First-principles data

partially F-substituted Si(100)-(2×1):Br (one Br per dimer atom, 1.7 Br nm⁻² exchanged for F), reaction Br(surface) + 1/2 F2(g) → F(surface) + 1/2 Br2(g), 1.18 nm² supercell by r2SCAN+rVV10 (remark: this method missed its lab check on metals) -> integral reaction energy at this coverage, averaged from zero coverage -2.46 eV
amorphous HfO2 with 6.7 OH per nm², band of the bend of OH bonded to two Hf (the 2nd highest in wavenumber of 5 such; one mode per cell) at the reacting site after the step O-H* + O-HfCl3* → (O)2HfCl2* + HCl (earlier: HfCl4 binds at O-H and loses Cl as HCl), 1.2 nm² cell by rev-vdW-DF2 (remark: such values missed their lab check in r2SCAN+rVV10; one small patch, and a learned potential made the glass; the product may have lower forms) -> ν̃_harm 884 cm-1
substitutional N on an O site near the amorphous Al2O3/amorphous In3GaZn2O8 interface, site in the amorphous In3GaZn2O8 film, 6.9 Å off interface 1, bonds to 1 gallium, 1 indium and 2 zinc by HSE (remark: one site in one model; a metastable level; the glass itself may hold the carrier; includes a wider rearrangement of the stack; not converged with the cell's size; its depth differs with its charge; this method missed its lab check) -> (+4/+3) charge transition level above the VBM of amorphous Al2O3 1.47 eV, energy from the +4/+3 transition level up to the amorphous Al2O3 CBM 3.97 eV
reaction Zr(CH3CH(CH2)CH3)Br3* → Zr(CH3C(CH2)CH3)Br3* + H* on Al-terminated D023-ZrAl3(110) by rev-vdW-DF2 (remark: this method puts whole depositions too far uphill) -> reaction energy with each species adsorbed separately 0.03 eV
hafnon (HfSiO4), Er on the Hf site by r2SCAN with HSE06 band edges (remark: a further charge may be stable; this method missed its lab check) -> maximum stable charge state 0.00 e, minimum stable charge q_min -1 e
polar tetragonal (P4mm) BaTiO3(001) slab between the (001) faces of two short-circuited platinum electrodes, 17 cation planes thick, ending in BaO, fcc Pt strained to fit the film, abrupt single-domain model, with La in place of all the outermost cations at its top interface, polarized away from the top interface, reached by spontaneous reversal from the opposite polarity by PBEsol on r2SCAN+rVV10 geometries (remark: not checked against measurements) -> internal electric field along the film normal (positive along the polarization) 0.4 MV/cm
wurtzite AlN, Al vacancy neighboring Hf on the Al site, charge +1, spin 3/2, about Cs symmetry, nucleus: Hf with 4 N at 1.96 to 2.07 Å, part of the defect, 4.47 Å from the atom with the most spin by r2SCAN on HSE06 geometries (remark: the ground state is unsure; the isotropic part lacks core polarization) -> Hf-177 isotropic HFCC -2.95 MHz, ¹⁷⁷Hf anisotropic hyperfine parameter b (A∥ = a + 2b) 0.44 MHz
W(NtBu)2(NMe2)2 adsorbed on hydroxylated wurtzite ZnO(0001), with 5.6 bridging OH per nm², coverage 0.69 × 10¹⁴ cm⁻², molecular state by HSE06-D3//r2SCAN+rVV10 (remark: not checked against measurements; the slab has an unscreened polarization field; a bond of the surface opens) -> E_ads (negative for stable adsorption) -2.63 eV
lone Mn atom adsorbed on Cu(100) with both in-plane lattice constants expanded by 3% by transition-state theory on RPBE with r2SCAN+rVV10's prefactor (remark: not checked against measurements) -> single-path hopping rate in the most favourable direction at 25 °C 43000 s⁻¹, single-path hopping rate in the most favourable direction at 100 °C 1.7e+06 s⁻¹, single-path hopping rate in the most favourable direction at 250 °C 1.1e+08 s⁻¹, single-path hopping rate in the most favourable direction at 400 °C 1.1e+09 s⁻¹
N on the Si site near the interface of SiO2 on Si(001), 1.4 Å into the Si from interface 2, at a site bonded to 4 Si, Fermi level at the VBM of Si, against N2 molecules and Si by HSE (remark: one site in one model; not checked against measurements) -> E^f (q = +1) 0.58 eV, E^f (q = 0) 0.75 eV, E^f (q = -1) 1.68 eV
monoclinic ZrO2 (P21/c), Ti on Zr's site next to interstitial O, charge +1, spin 1/2, about C1 symmetry, nucleus: O with 2 Zr at 2.06 to 2.08 Å and 1 Ti at 2.10 Å, 3.2 Å from the atom with the most spin by r2SCAN on HSE06 geometries -> atomic spin population (Voronoi partitioning) 0.019 electrons
clean (111)-oriented Cu2O surface, Si atom (in C8H21N2Si; bonded to H and 2 N, and to O and Cu of the surface) of reacted SiH2(NEt2)2 (split into C8H21N2Si (on Cu and O) and H (on Cu)), coverage 0.81 × 10¹⁴ cm⁻² by HSE06 ΔSCF on r2SCAN+rVV10 geometries (remark: not checked against measurements; another termination may be more stable; the surface is metastable, as it has a lower form; includes a rearrangement of the slab; other products may be lower) -> Si 2p3/2 chemical shift relative to Si bonded to 2 H and 2 N in gaseous bis(diethylamino)silane 0.83 eV
Sn substituted for W at the (211) twin boundary of C11b-type WSi2, solute on the W site 1.2 Å away from the interface plane, boundary area of 0.85 nm² per solute atom by r²SCAN (remark: not checked against measurements) -> E_seg relative to a substitutional site in bulk WSi2 (negative if bound) -2.44 eV
polar Pca2_1 Hf0.5Zr0.5O2(001) slab between the (110) faces of two tungsten electrodes shorted together, 8 cation planes thick, ordered alloy, bcc W strained to fit the film, abrupt single-domain model, polarization counted from cubic fluorite, with Ti in place of all the outermost cations at its top interface by RPBE on r2SCAN+rVV10 geometries (remark: not checked against measurements; such voltages were far off in lab checks, mostly with the wrong sign) -> built-in voltage (ΦBn,top − ΦBn,bottom)/q at D = 0 0.15 V
Ge(100)-(2×1), with one SH and one H on each dimer, and every SH on the same side of the row, etch step (*Ge)2(*GeH)Ge(SH) + H2O(g) + H2O(g) → (*Ge)2(*GeH)Ge(OH) + H2O(g) + H2S(g) (H2O replacing SH, with a second H2O as the proton's relay), at a site where one Ge atom starts bonded to S at 2.26, Ge at 2.45, Ge at 2.46, Ge at 2.50 Å, 1.28 nm² cell by HSE06-D3(BJ)//r2SCAN+rVV10 (remark: r2SCAN+rVV10 missed its lab check on barriers) -> barrier height measured from the adsorbed state 1.36 eV, energy of the TS referenced to the separated reactants 0.39 eV, reverse barrier from the adsorbed products 0.11 eV, overall barrier including desorption (largest rise from any state to a later one) 1.59 eV
Co diffusion along the Σ13 (31-40)[0001] symmetric tilt grain boundary in hcp Ru by RPBE (remark: the same calculation in r2SCAN missed its lab check) -> Co_Ru–V_Ru pair migration barrier along [0001] 1.47 eV, Co_Ru–V_Ru pair migration barrier along [5-720] 1.80 eV, Co interstitial/interstitialcy migration energy, [0001] direction 1.64 eV, Co interstitial/interstitialcy migration energy, [5-720] direction 1.81 eV
hydroxylated (0001) surface of α-Al2O3 with a bridging OH density of 15.3 nm⁻², C atom (in a molecule with no bond to the surface; bonded to H and 2 C; one of 4 alike) of intact adsorbed benzotriazole, coverage 0.73 × 10¹⁴ cm⁻² by r2SCAN ΔSCF on r2SCAN+rVV10 geometries (remark: its lab check passed, but had no case like this) -> EB(C 1s) (adsorbate-free surface E_vac = 0, calibrated to one experimental line) 289.53 eV
polar orthorhombic (Pca21) ZrO2 with Y on 6.25% of the cation sites and Mo on 3.12% of the cation sites, stress-free, one quasi-random Zr29Y2MoO64 cell by GGA-PBEsol (remark: not checked against measurements) -> theoretical electronic band gap (counting any defect levels) 1.93 eV
bulk BAs (F-43m) in which Zn substitutes for 6.25% of the B (N_Zn = 2.3×10²¹ cm⁻³), non-SOC calculation, ordered array of neutral impurities, host at its undoped r2SCAN lattice constants by r²SCAN (remark: not checked against measurements) -> EV − EF (undoped host with the same number of holes in jellium) 0.593 eV
pre-reactive complex for gas-phase ligand exchange between SiH3OCH3 and BH3 to form SiH4 and BH2OCH3, spin singlet by PBE0-D3(BJ)//ωB97X-D3(BJ) (remark: not checked against measurements) -> enthalpy relative to the separated reactants at 298 K -75.9 kJ mol⁻¹
aqueous conversion of [Cu(C9H6NO)(H2O)4]⁺ (octahedral, doublet, ligand bound by 1 phenolic O and 1 ring N) to [Cu(C9H6NO)(H2O)3]⁺ (square pyramidal, doublet, ligand bound by 1 phenolic O and 1 ring N), balanced by liquid water; ligand, in any protonation state: 8-hydroxyquinolinate by LC-ωPBE-D3(BJ)/SMD//B3LYP-D4 with no outer waters (remark: not checked against measurements) -> standard Gibbs energy change at 25 °C -5.8 kJ mol⁻¹
α-quartz SiO2 (No. 154), Sn on the Si site neighboring P on the Si site, total magnetic moment 0 μB for q = +1 and 1 μB for q = 0 by HSE (remark: such values missed their lab check) -> E(q = +1, Req of q = 0) − E(q = +1, Req of q = +1) 2.09 eV, E(q = 0, Req of q = +1) − E(q = 0, Req of q = 0) 1.71 eV
interstitial H in amorphous Sn-Zn oxide (Sn:Zn = 1:2), mean over samples by HSE06 (relaxed in HSE06) (remark: a learned potential made the glass; the activation energy is too high, to judge by measurements on In-Ga-Zn oxides) -> activation energy for long-range migration out of the deepest trap site, charge +1 1.25 eV
amorphous In-Ga-Zn oxide (In:Ga:Zn = 2:1:2), Ga atom (bonded to 5 O; 3.56 Å from the defect) at an O vacancy (charge +2; the missing O was bonded to 3 In and 1 Zn; nearest metals Zn at 2.0 Å, In at 2.2 Å, In at 2.6 Å, Zn at 2.8 Å and In at 3.2 Å) by r²SCAN (remark: such values missed their lab check; a learned potential made the glass) -> ⁷¹Ga C_Q -15.2 MHz, quadrupole asymmetry parameter η 0.89